Simulation summary

DFT-HSE06 predicts that Sn2Ge3Se2Te3 in R3m, no. 160 has a lattice constant a of 4.190 Å, a lattice constant c of 54.77 Å, a density of 5.958 g/cm³, a mean distance to the nearest neighbour of 2.832 Å and a shortest distance between two atoms of 2.710 Å.

DFT-PBEsol predicts that the neutral tellurium vacancy in UOTe in P4/nmm, no. 129 (24-atom cell) has a net spin moment of the cell of 17.98 μB and a largest spin moment on one atom of 1.802 μB.

HSE06+D3 predicts that a sheet of ZnPSeS2 in C2/m, no. 12 (1 layer) has a cleavage energy of 0.21 J/m2.

DFT-r2SCAN gives the neutral lanthanum vacancy (next to 1 As, 2 S and 3 Te) in La8AsTe4S3 in R-3m, no. 166 (32-atom cell) a density of states within about 0.4 eV of the Fermi level of 0.447 states/eV per atom.

PBEsol+DMFT gives neutral interstitial indium in MoZnInF6 in P312, no. 149 (27-atom cell) a largest lasting moment of a d shell in the paramagnet of 2.874 μB and a largest instantaneous moment of a d shell of 2.963 μB.

vdW-DF3-opt2 gives Ru substituting for Pd (next to 6 Ge, 2 Ni and 2 Pt) in PtPd2Ni5Ge8 in Pm (1 in 4) a density of states within about 0.4 eV of the Fermi level of 0.327 states/eV per atom.

SCAN+rVV10 gives the (100) face of Ba4As2O in I4mm, no. 107 (7.6 Å film) a work function of 2.57 eV.

HISS predicts that the (010) face of HNiOCl in R3m, no. 160 (6.5 Å film) (remark: doubtful: it includes the strain energy of another functional's geometry) has a surface energy of 0.39 J/m2.

DFT-r2SCAN predicts that the (11-20) face of CdGeTeO6 in P312, no. 149 (5.1 Å film) has an ionization energy of 7.87 eV.

r2SCAN+D3(BJ)-ATM gives a sheet of NbWSnS6 in Cm (2 layers) a density of states within about 0.2 eV of the Fermi level of 0.351 states/eV per atom.

DFT-HSE06 gives Sc7WSi16 in Cc, no. 9 (far pair) (remark: doubtful: it includes the strain energy of another functional's geometry) an interaction energy of the pair (negative for attraction) of 0.040 eV.

HISS predicts that the (0001) face of Sc4Rh2Ga in R-3m, no. 166 (14.5 Å film) (remark: doubtful: it includes the strain energy of another functional's geometry) has a surface energy of 1.12 J/m2.

DFT-r2SCAN predicts that a (110) film of Y3ScIn4 (about 10 Å thick) has a density of states within about 0.2 eV of the Fermi level of 0.753 states/eV per atom.

DFT (LDA) gives the (100) surface of LaVO4 in P4/nbm (8.6 Å film) (remark: doubtful: it includes the strain energy of another functional's geometry) a surface energy of 0.71 J/m2.

r2SCAN+SOC gives a neutral Lu-on-Ra antisite in Ra2LuMoO6 in Fm-3m (40-atom cell) a density of states within about 0.4 eV of the Fermi level of 0.473 states/eV per atom.

HISS predicts that a sheet of Hf4TiSSe9 has an ionization energy of 6.46 eV.

r2SCAN+SOC predicts that the (10-10) face of PdAuIn2 in P-3m1, no. 164 (14.5 Å film) has a work function of 4.00 eV.

rev-vdW-DF2 gives Au3InGaSb in P2_1/m, no. 11 (remark: doubtful: it includes the strain energy of another functional's geometry) a formation energy of -0.14 eV/atom.

r2SCAN-L gives As2OS2 in P1, no. 1 a mean electron effective mass of 0.43 m_e.

HISS gives a palladium substitutional on zinc in ilmenite-type ZnGeO3 (1 in 8) a computed widest gap near the Fermi level of 4.423 eV, a computed gap between filled and empty levels of 4.423 eV, a net spin moment of the cell of 2 μB and a largest spin moment on one atom of 1.486 μB.

DFT-HSE06 predicts that Sc2PSb in P4/mmm, no. 123 has a density of states within about 0.4 eV of the Fermi level of 0.098 states/eV per atom.

PET-MAD-S 1.6 (machine-learned potential) predicts that FrYO2 in P6_3/mmc, no. 194 has a volume of 19.6 Å³/atom.

DFT-PBEsol gives a neutral Cu vacancy (next to 4 Ag, 4 Co and 4 Cu) in CoAgCu3 in I4mm (25-atom cell) a density of states within about 0.4 eV of the Fermi level of 0.691 states/eV per atom, a spin polarisation near the Fermi level of -56.76 %, a net spin moment of the cell of 8.258 μB and a largest spin moment on one atom of 1.691 μB.

DFT-PBEsol gives neutral helium at an interstitial site in Ca5Ga2Al in Fmmm, no. 69 (32-atom cell) a density of states within about 0.4 eV of the Fermi level of 0.826 states/eV per atom.

optB88-vdW predicts that a gallium substitutional on aluminum in Sc3AlO in Pm-3m, no. 221 (1 in 8) has a density of states within about 0.4 eV of the Fermi level of 0.669 states/eV per atom.

DFT-r2SCAN predicts that Ta6AgAu3 in Amm2 has a volume of 17.5 Å³/atom.

DFT-r2SCAN gives neutral nitrogen at an interstitial site in VPdNi4 in F-43m, no. 216 (24-atom cell) a largest shift of a host atom of 0.458 Å.

DFT-r2SCAN gives a (110) film of PtZnIn (about 11 Å thick, with Ga for the outermost In) (remark: doubtful) a density of states within about 0.2 eV of the Fermi level of 0.441 states/eV per atom.

optB86b-vdW gives a phosphorus substitutional on carbon in Sc5C in R-3m, no. 166 (1 in 4) a density of states within about 0.4 eV of the Fermi level of 1.401 states/eV per atom.

optB88-vdW predicts that a cadmium substitutional on gold (site 4 of 5) in Mg3Au12In in P4/mmm, no. 123 (1 in 24) has a density of states within about 0.4 eV of the Fermi level of 0.317 states/eV per atom.

DFT-PBEsol predicts that the neutral lanthanum vacancy (site 2 of 4) in La9AlSn2 in P4/mmm, no. 123 (24-atom cell, from the pure elements) has a formation energy of 1.42 eV.

DFT-r2SCAN predicts that a neutral Fr interstitial in Fr2LuAgBr6 in Fm-3m (30-atom cell) has a largest shift of a host atom of 0.854 Å.